## LiNCO (space group Cm)
PBEsol results
calculated VBM–CBM gap: 4.7 eV

## hexagonal WSi₂ (space group P6₂22), neutral Si vacancy (VSi), periodic cell with 27 atoms
PBE results
average outward breathing displacement of the defect's nearest neighbours: -0.041 Å
maximum displacement of a host atom from its unrelaxed position: 0.191 Å